Q: What does r2SCAN give for NbMn2Co4Sb4 (P4/mmm)?
A: The net spin moment is 1.04 μ_B/atom.